Simulation summary

Compound & Space group & System & Method & Remark & Result \\
\hline
triclinic In$_2$AgCuS$_2$Se$_2$ & P1, no. 1 & - & MACE-MPA-0 (machine-learned potential) & - & atomic volume 25.3 Å³ per atom \\
monoclinic Mg$_3$PI$_3$ & Pm, no. 6 & - & vdW-DF2 & without LO-TO splitting & maximum zone-center phonon frequency (no LO-TO splitting) 383 1/cm \\
ZrCoSi2 & R-3m & - & DFT (r2SCAN) & without LO-TO splitting & maximum zone-center phonon frequency (no LO-TO splitting) 407 1/cm \\
CsLiMnTe2 & I-4m2 & +0.8% biaxial strain in the (001) plane & MS-B86bl & not the ground state & highest spin moment of any atom 4.409 μB; strain energy 0.599 meV per atom; half-trace of the in-plane stress tensor (compression negative) 0.335 GPa \\